DFT results

crystal  symmetry  case  functional  remark  result
TiIrSbO6  P4_2nm, no. 102  (110)-oriented surface  r²SCAN  -  surface energy 1.2 J/m²
Sn2TeS  Pmn21  (031) surface  r²SCAN  -  surface energy 0.2 J/m²
MgHf6N8  Fm-3m  -  r²SCAN  -  transparency bandwidth above the lowest plasmon energy 0.78 eV; width of the energy window where the principal components of Re ε differ in sign 0.00 eV; chroma in the L*a*b* color space 27; L* 35; a* (CIE 1976 L*a*b*) -2; b* -27
Sr3BiN  P6_3/mmc, no. 194  temperature: 300  r2SCAN+rVV10  -  r2SCAN-BTE phonon thermal conductivity at 300 K, maximised over all directions 1.61 W/(m·K); κ_L (avg., isotopically pure, 300 K, r2SCAN-BTE) 1.50 W/(m·K); Γ_4ph/Γ_total of heat-carrying phonons at 300 K (r2SCAN, BTE) 14.3 %; mean free path above which phonons carry half of the heat at 300 K (Boltzmann transport, r²SCAN) 14.3 nm; lattice thermal conductivity κ_a at 300 K from r2SCAN BTE calculations 1.45 W/(m·K); r2SCAN lattice thermal conductivity κ_L in the b direction at 300 K from the phonon Boltzmann equation 1.45 W/(m·K)
Y4Sb3Te5  Pmm2, no. 25  -  r2SCAN+rVV10  -  cell volume per atom 28 Å^3/atom
Cu2Pd3O5  Cccm, no. 66  temperature: 300  Boltzmann equation in r2SCAN+U  without scattering by spins  isotropically averaged lattice contribution to the thermal conductivity at 300 K (DFT+U, r2SCAN functional) 50.8 W/(m·K); lattice thermal conductivity along the least conductive direction at 300 K (BTE, r2SCAN+U) 40.11 W/(m·K); lattice thermal conductivity anisotropy κ_max/κ_min at 300 K (r2SCAN+U, BTE) 1.43
MgSb2Se2S2  Pnma, no. 62  (101)-oriented surface  r²SCAN  -  surface energy 0.2 J/m²
Sr4CdSi7  Fmm2, no. 42  -  r²SCAN  -  formation enthalpy -0.4 eV/atom